compound & symmetry & method & result \\
\hline
BiCo$_{8}$O$_{4}$(PO$_{4}$)$_{3}$F$_{4}$ & P1, #1 & r2SCAN+U & m*$_{e}$ along the lightest axis 1.15 m_e; maximum directional electron effective mass 1.77 m_e; CB to CB+1 separation ΔE at the CBM k-point 1.96 eV; minimum energy separation to the next conduction band for states near the CBM 1.72 eV; energy of the lowest opposite-spin conduction state above the conduction band minimum 0.04 eV; lowest hole effective mass in any crystal direction 5.86 m_e \\
Tl$_{2}$HgSiSe$_{4}$ & I-42m, #121 & r2SCAN+rVV10 & m*$_{e}$ along the lightest axis 0.34 m_e; maximum directional electron effective mass 0.69 m_e; CB to CB+1 separation ΔE at the CBM k-point 1.39 eV; minimum energy separation to the next conduction band for states near the CBM 1.16 eV; energy of the lowest opposite-spin conduction state above the conduction band minimum 0.00 eV; lowest hole effective mass in any crystal direction 0.53 m_e \\
YZnAsO & P4/nmm, #129 & DFT (r2SCAN) & m*$_{e}$ along the lightest axis 0.47 m_e; maximum directional electron effective mass 0.97 m_e; CB to CB+1 separation ΔE at the CBM k-point 0.01 eV; minimum energy separation to the next conduction band for states near the CBM 0.00 eV; energy of the lowest opposite-spin conduction state above the conduction band minimum 0.00 eV; lowest hole effective mass in any crystal direction 0.29 m_e \\
BiAlSe$_{3}$ (bismuth aluminum selenide) & Ama2, #40 & a calculation of effective masses (r2SCAN on HSE06+D3's structure, without spin-orbit coupling) & m*$_{e}$ along the lightest axis 0.20 m_e; maximum directional electron effective mass 0.88 m_e; electron density-of-states effective mass 0.48 m_e; CB to CB+1 separation ΔE at the CBM k-point 0.61 eV; minimum energy separation to the next conduction band for states near the CBM 0.51 eV; energy of the lowest opposite-spin conduction state above the conduction band minimum 0.00 eV \\